DFT results

1. Ni–Ta–Si metallic glass (68 at.% Ni, 5 at.% Ta and 27 at.% Si): DFT (r2SCAN) (remark: a learned potential made the glass) c_v (harmonic, 500 K) 0.423 J/g·K, c_v (harmonic, 600 K) 0.429 J/g·K
2. amorphous Fe72B28: DFT (r2SCAN) (remark: a learned potential made the glass) c_v (harmonic, 500 K) 0.536 J/g·K, c_v (harmonic, 600 K) 0.548 J/g·K
3. a-Sn0.74Zn0.17Ge0.09Ox: r2SCAN+rVV10 (remark: a learned potential made the glass) c_v (harmonic, 500 K) 0.466 J/g·K, c_v (harmonic, 600 K) 0.482 J/g·K
4. a-Si0.286B0.414N0.3:H (30 at.% H, density 1.978 g/cm³): r2SCAN+rVV10 (remark: a learned potential made the glass) c_v (harmonic, 100 K) 0.262 J/g·K, c_v (harmonic, 150 K) 0.451 J/g·K, c_v (harmonic, 200 K) 0.637 J/g·K, c_v (harmonic, 250 K) 0.809 J/g·K, c_v (harmonic, 300 K) 0.962 J/g·K, c_v (harmonic, 400 K) 1.21 J/g·K
5. amorphous Ge9In7Te72S12: r2SCAN+rVV10 (remark: a learned potential made the glass) c_v (harmonic, 500 K) 0.223 J/g·K, c_v (harmonic, 600 K) 0.224 J/g·K
6. a-Al0.68Hf0.19Si0.13Ox: r2SCAN+rVV10 (remark: a learned potential made the glass) c_v (harmonic, 500 K) 0.675 J/g·K, c_v (harmonic, 600 K) 0.710 J/g·K
7. a-Si-Mg-O-N (cation ratio Si:Mg = 86:14, N/(N+O) = 0.2): r2SCAN+rVV10 (remark: a learned potential made the glass) c_v (harmonic, 500 K) 0.980 J/g·K, c_v (harmonic, 600 K) 1.04 J/g·K
8. amorphous Al78Mg22 oxide: r2SCAN+rVV10 (remark: a learned potential made the glass) c_v (harmonic, 500 K) 1.03 J/g·K, c_v (harmonic, 600 K) 1.08 J/g·K
9. amorphous Ge26Se43Te31: r2SCAN+rVV10 (remark: a learned potential made the glass) c_v (harmonic, 100 K) 0.194 J/g·K, c_v (harmonic, 150 K) 0.227 J/g·K, c_v (harmonic, 200 K) 0.243 J/g·K, c_v (harmonic, 250 K) 0.252 J/g·K, c_v (harmonic, 300 K) 0.257 J/g·K, c_v (harmonic, 400 K) 0.263 J/g·K
10. a-Si-Al-O-N (cation ratio Si:Al = 70:30, N/(N+O) = 0.67): r2SCAN+rVV10 (remark: a learned potential made the glass) c_v (harmonic, 500 K) 0.971 J/g·K, c_v (harmonic, 600 K) 1.04 J/g·K
11. a-Hf0.7Al0.3Ox: r2SCAN+rVV10 (remark: a learned potential made the glass) c_v (harmonic, 100 K) 0.124 J/g·K, c_v (harmonic, 150 K) 0.189 J/g·K, c_v (harmonic, 200 K) 0.244 J/g·K, c_v (harmonic, 250 K) 0.286 J/g·K, c_v (harmonic, 300 K) 0.317 J/g·K, c_v (harmonic, 400 K) 0.359 J/g·K
12. a-SiAlOx (Si:Al = 88:12): r2SCAN+rVV10 (remark: a learned potential made the glass; the cells have voids) c_v (harmonic, 100 K) 0.259 J/g·K, c_v (harmonic, 150 K) 0.411 J/g·K, c_v (harmonic, 200 K) 0.540 J/g·K, c_v (harmonic, 250 K) 0.648 J/g·K, c_v (harmonic, 300 K) 0.739 J/g·K, c_v (harmonic, 400 K) 0.878 J/g·K
13. amorphous Al43Si21Hf18Ta18 oxide: r2SCAN+rVV10 (remark: a learned potential made the glass) c_v (harmonic, 500 K) 0.536 J/g·K, c_v (harmonic, 600 K) 0.562 J/g·K
14. a-Ge–Si–Te (17 at.% Ge, 41 at.% Si and 42 at.% Te): r2SCAN+rVV10 (remark: a learned potential made the glass) c_v (harmonic, 500 K) 0.310 J/g·K, c_v (harmonic, 600 K) 0.313 J/g·K
15. amorphous zirconium silicon oxide (Si/(Zr+Si) = 0.28): r2SCAN+rVV10 (remark: a learned potential made the glass) c_v (harmonic, 100 K) 0.189 J/g·K, c_v (harmonic, 150 K) 0.299 J/g·K, c_v (harmonic, 200 K) 0.386 J/g·K, c_v (harmonic, 250 K) 0.453 J/g·K, c_v (harmonic, 300 K) 0.503 J/g·K, c_v (harmonic, 400 K) 0.571 J/g·K
16. amorphous Ta89Al6Zr5 oxide: r2SCAN+rVV10 (remark: a learned potential made the glass) c_v (harmonic, 100 K) 0.129 J/g·K, c_v (harmonic, 150 K) 0.190 J/g·K, c_v (harmonic, 200 K) 0.238 J/g·K, c_v (harmonic, 250 K) 0.275 J/g·K, c_v (harmonic, 300 K) 0.303 J/g·K, c_v (harmonic, 400 K) 0.341 J/g·K
17. a-Si-B-Al-O-N (cation ratio Si:B:Al = 71:20:9, N/(N+O) = 0.2): r2SCAN+rVV10 (remark: a learned potential made the glass) c_v (harmonic, 500 K) 1.01 J/g·K, c_v (harmonic, 600 K) 1.08 J/g·K
18. a-Al0.55Ge0.4Si0.05Ox: r2SCAN+rVV10 (remark: a learned potential made the glass) c_v (harmonic, 500 K) 0.783 J/g·K, c_v (harmonic, 600 K) 0.822 J/g·K
19. amorphous Ga39Sn34Zn27 oxide: r2SCAN+rVV10 (remark: a learned potential made the glass) c_v (harmonic, 500 K) 0.515 J/g·K, c_v (harmonic, 600 K) 0.532 J/g·K
20. a-Ti0.51Al0.49Ox: r2SCAN+rVV10 (remark: a learned potential made the glass) c_v (harmonic, 100 K) 0.223 J/g·K, c_v (harmonic, 150 K) 0.386 J/g·K, c_v (harmonic, 200 K) 0.524 J/g·K, c_v (harmonic, 250 K) 0.634 J/g·K, c_v (harmonic, 300 K) 0.717 J/g·K, c_v (harmonic, 400 K) 0.829 J/g·K
21. a-Zn0.75Hf0.25Ox: r2SCAN+rVV10 (remark: a learned potential made the glass) c_v (harmonic, 100 K) 0.186 J/g·K, c_v (harmonic, 150 K) 0.263 J/g·K, c_v (harmonic, 200 K) 0.321 J/g·K, c_v (harmonic, 250 K) 0.363 J/g·K, c_v (harmonic, 300 K) 0.393 J/g·K, c_v (harmonic, 400 K) 0.430 J/g·K
22. Mo–W–B metallic glass (54 at.% Mo, 6 at.% W and 40 at.% B): DFT (r2SCAN) (remark: a learned potential made the glass) c_v (harmonic, 500 K) 0.337 J/g·K, c_v (harmonic, 600 K) 0.347 J/g·K
23. amorphous Hf56Si27Al17 oxynitride with 6% N: r2SCAN+rVV10 (remark: a learned potential made the glass) c_v (harmonic, 500 K) 0.428 J/g·K, c_v (harmonic, 600 K) 0.448 J/g·K
24. Co–Nb–Hf–Si metallic glass (55 at.% Co, 20 at.% Nb, 10 at.% Hf and 15 at.% Si): DFT (r2SCAN) (remark: a learned potential made the glass) c_v (harmonic, 100 K) 0.189 J/g·K, c_v (harmonic, 150 K) 0.251 J/g·K, c_v (harmonic, 200 K) 0.283 J/g·K, c_v (harmonic, 250 K) 0.301 J/g·K, c_v (harmonic, 300 K) 0.312 J/g·K, c_v (harmonic, 400 K) 0.324 J/g·K
25. amorphous silicon-boron (66 at.% Si and 34 at.% B, density 2.258 g/cm³): r2SCAN+rVV10 (remark: a learned potential made the glass) c_v (harmonic, 500 K) 0.985 J/g·K, c_v (harmonic, 600 K) 1.02 J/g·K
26. a-Si–Te–Se (16 at.% Si, 11 at.% Te and 73 at.% Se): r2SCAN+rVV10 (remark: a learned potential made the glass) c_v (harmonic, 500 K) 0.318 J/g·K, c_v (harmonic, 600 K) 0.321 J/g·K
27. a-Ti0.49Ta0.23Ge0.2Nb0.08Ox: r2SCAN+rVV10 (remark: a learned potential made the glass) c_v (harmonic, 500 K) 0.565 J/g·K, c_v (harmonic, 600 K) 0.587 J/g·K
28. a-Si-O-N (N/(N+O) = 0.32): r2SCAN+rVV10 (remark: a learned potential made the glass) c_v (harmonic, 100 K) 0.216 J/g·K, c_v (harmonic, 150 K) 0.368 J/g·K, c_v (harmonic, 200 K) 0.502 J/g·K, c_v (harmonic, 250 K) 0.617 J/g·K, c_v (harmonic, 300 K) 0.715 J/g·K, c_v (harmonic, 400 K) 0.864 J/g·K
29. a-Zr-Ba-O-N (cation ratio Zr:Ba = 90:10, N/(N+O) = 0.4): r2SCAN+rVV10 (remark: a learned potential made the glass) c_v (harmonic, 500 K) 0.483 J/g·K, c_v (harmonic, 600 K) 0.498 J/g·K
30. a-AlZrOx (Al:Zr = 78:22): r2SCAN+rVV10 (remark: a learned potential made the glass) c_v (harmonic, 500 K) 0.824 J/g·K, c_v (harmonic, 600 K) 0.864 J/g·K
31. a-Hf0.66Ta0.21Si0.13Ox: r2SCAN+rVV10 (remark: a learned potential made the glass) c_v (harmonic, 500 K) 0.351 J/g·K, c_v (harmonic, 600 K) 0.364 J/g·K
32. a-InAlMgOx (In:Al:Mg = 78:13:9): r2SCAN+rVV10 (remark: a learned potential made the glass) c_v (harmonic, 500 K) 0.466 J/g·K, c_v (harmonic, 600 K) 0.481 J/g·K